Simulation summary

| compound | space group | functional | remark | result |
|---|---|---|---|---|
| Sr3La4O9 | #146 | r2SCAN | signs depend on the cell's orientation | d11 (SHG) -3.11 pm/V; d33 (SHG) 1.16 pm/V; d22 (SHG) -0.36 pm/V; d31 (SHG) -0.30 pm/V |
| SrS3 | Aea2 | r2SCAN | signs depend on the cell's orientation | d31 (SHG) -25.5 pm/V; d33 (SHG) -13.3 pm/V; d32 (SHG) 11.6 pm/V |
| CaAs2S4 | P1 | r2SCAN | signs depend on the cell's orientation | d14 (SHG) -6.69 pm/V; d32 (SHG) -6.67 pm/V; d12 (SHG) -6.47 pm/V; d16 (SHG) 3.24 pm/V |
| Be2(BO3)(OH)·H2O | P1 | r2SCAN | signs depend on the cell's orientation | d23 (SHG) -0.06 pm/V; d33 (SHG) 0.05 pm/V; d13 (SHG) 0.01 pm/V; d14 (SHG) 0.01 pm/V |
| CaSb2S4 | C2 | r2SCAN | signs depend on the cell's orientation | d22 (SHG) 8.04 pm/V; d23 (SHG) -7.01 pm/V; d16 (SHG) 6.32 pm/V; d14 (SHG) -4.52 pm/V |
| GeO2 | I-4m2 | r2SCAN | signs depend on the cell's orientation | d31 (SHG) -1.82 pm/V |
| La3AuSnS7 | #173 | r2SCAN | signs depend on the cell's orientation | d31 (SHG) -8.10 pm/V; d33 (SHG) 1.60 pm/V |
| Ga2Te3 | #44 | r2SCAN | signs depend on the cell's orientation | d31 (SHG) -235 pm/V; d33 (SHG) -97.0 pm/V; d32 (SHG) 93.3 pm/V |